Computed values

According to binary-encounter-Bethe (BEB) theory on Hartree-Fock orbitals with an ωB97M-V threshold, gaseous InH2(OEt) (name: ethoxodihydridoindium) (remark: not checked against measurements) has an electron-impact TICS at 70 eV of 12.0 Å², an electron-impact TICS at 100 eV of 11.9 Å², an electron-impact TICS at 200 eV of 9.76 Å², an electron-impact TICS at 500 eV of 5.95 Å² and an electron-impact TICS at 1000 eV of 3.67 Å².
At the binary-encounter-Bethe (BEB) theory on Hartree-Fock orbitals with an ωB97M-V threshold level, gaseous Ge(OMe)3 (name: trimethoxogermanium) (remark: not checked against measurements) shows an electron-impact TICS at 70 eV of 15.3 Å², an electron-impact TICS at 100 eV of 15.3 Å², an electron-impact TICS at 200 eV of 12.6 Å², an electron-impact TICS at 500 eV of 7.61 Å² and an electron-impact TICS at 1000 eV of 4.66 Å².